Computed values

Formula, Space group, System, Functional, Remark, Result, experimental value
Ba2SbAs, Cm, -, DFT-HSE06, -, calculated bandgap energy 0.30 eV, -
Pt(110) surface, "I4/mmm, #139", d_slab = 11.9 Å, DFT-PBEsol, -, γ_surf 1.71 J/m^2, Pt (Fm-3m): mean surface energy 2.28 J/m² (at the melting point)
Zr₂TiAu, "P4/mmm, #123", -, vdW-DF, -, electronic density of states near the Fermi level (within about 0.2 eV) 0.880 states/eV per atom; average band velocity magnitude at EF 2.628 10⁵ m/s, -
In6Al4P7NAs2, Pm, -, PET-OMAD-S (machine-learned potential), doubtful: the cell and its end members may not have kept one structure, mixing enthalpy with respect to R3m In₃Al₂N₄As and R3m In₃Al₂P₄As 58.89 meV atom⁻¹, -
In₄NAs₃, "P4̄m2, #115", "Va_In (q = 0) center (next to 4 As), 32-atom supercell, referenced to the pure elements", DFT-PBEsol, doubtful, E_form 2.57 eV, -
Ni₉Ge₂As, "P4/mmm, #123", "Bi_Ge center, on 1 of 8 sublattice sites", r2SCAN-L, "doubtful: the average over energy may be far from the value at the Fermi level itself, and can even change the other way", electronic density of states near the Fermi level (within about 0.4 eV) 0.697 states/eV per atom, -
Ti₃MoRuCo, "P4mm, #99", -, HSEsol, -, electronic density of states near the Fermi level (within about 0.4 eV) 0.547 states/eV per atom, -
SrSiO₃, "P1̄, #2", -, DFT-PBEsol, -, ΔEf -3.08 eV atom⁻¹, SrSiO3 (C2/c): formation enthalpy -3.3868 eV/atom (298 K)
EuTa₂O₆, "P4/mmm, #123", "Va_O (q = 0) center (6-fold site), periodic cell with 36 atoms", DFT-HSE06, -, electronic density of states near the Fermi level (within about 0.4 eV) 0.096 states/eV per atom; electron spin polarization in an energy window around EF 2.92 %; M_tot per cell 26.74 μ_B; largest local magnetic moment (spin contribution) 6.832 μ_B, -
TiAgAl₂, "P4mm, #99", -, r2SCAN+D3(BJ)-ATM, -, electronic density of states near the Fermi level (within about 0.4 eV) 0.480 states/eV per atom, -
RbLiRuF6, P312, "(11-20) surface, 7.9 Å film", HSEsol, -, electron affinity χ 5.83 eV, -
MnPdO₄, "C2/m, #12", "two-dimensional crystal, 2 ML", r2SCAN+rVV10, not the ground state, net magnetic moment μ 0.50 μ_B/atom, -
Ti₂MoGe₆, "C222, #21", -, vdW-DF3-opt2, -, electronic density of states near the Fermi level (within about 0.4 eV) 0.377 states/eV per atom, -
ScCo4Au, F-43m, -, DFT-PBEsol, -, electronic density of states near the Fermi level (within about 0.4 eV) 1.235 states/eV per atom; electron spin polarization in an energy window around EF -71.44 %; largest local magnetic moment (spin contribution) 1.472 μ_B, -
UFe₆Ge₆, "P6/mmm, #191", -, DFT-PBEsol, -, a-axis lattice constant 5.006 angstrom; cell length c 8.016 angstrom, -
Fe₂B(100) surface, "I4/mcm, #140", d_slab = 5.0 Å, DFT-HSE06, -, electronic density of states near the Fermi level (within about 0.2 eV) 0.253 states/eV per atom; electron spin polarization in an energy window around EF -17.07 %; largest local magnetic moment (spin contribution) 2.953 μ_B, -
TaVMoC2, R3m, -, MACE-MPA-0 (machine-learned potential), -, lowest optical-branch frequency at the BZ center (negative for an imaginary mode) 103.6 1/cm, -
Pt2In3, -, "(0001) film, about 11 Å thick", DFT-PBEsol, -, electronic density of states near the Fermi level (within about 0.2 eV) 0.336 states/eV per atom, -
Ga₂Al₃As₄Sb, "Imm2, #44", "As_Al (q = 0) center (site 1 of 3), 30-atom supercell, referenced to the pure elements", DFT-PBEsol, -, E_form 2.18 eV, -
Ti₂Nb₂CN₃(110) surface, "P4/mmm, #123", d_slab = 10.8 Å, SOGGA, doubtful: it includes the strain energy of another functional's geometry, γ_surf 1.59 J/m^2, -
CoNiAs, "P6̄2m, #189", "Ni_As (q = 0) center (next to 3 Co and 6 Ni), periodic cell with 27 atoms", PBEsol+DMFT, -, highest long-lived on-site d-electron moment in the paramagnetic (PM) phase 0.772 μ_B; maximum instantaneous local moment of a d shell 1.557 μ_B, -
Cd₂Zn₃HgS₃Se₃, "Cm, #8", -, SOGGA11-X, -, median of the optical transition energies 8.446 eV, -
Ca5Ag, C2/m, "(100) surface, 12.1 Å film", DFT-PBEsol, -, γ_surf 0.53 J/m^2, -
AcHO₂(100) surface, "P2₁/m, #11", d_slab = 4.3 Å, r2SCAN+D3(BJ)-ATM, doubtful: it includes the strain energy of another functional's geometry, γ_surf 0.63 J/m^2, -